Q: What does HSE give for an O vacancy with added F near the interface of amorphous La2O3 on amorphous HfO2 (0.5 Å into the amorphous HfO2 from interface 1) (remark: one site in one model; a lower structure may be missing; not checked against measurements)?
A: The E<sub>B</sub>, positive when bound, relative to interstitial F 5.8 Å deep in amorphous HfO<sub>2</sub>, E<sub>F</sub> = E<sub>VBM</sub> of amorphous La<sub>2</sub>O<sub>3</sub> is 2.08 eV and the E<sub>B</sub>, positive when bound, relative to interstitial F 5.8 Å deep in amorphous HfO<sub>2</sub>, E<sub>F</sub> at the centre of the amorphous La<sub>2</sub>O<sub>3</sub> gap is 2.08 eV.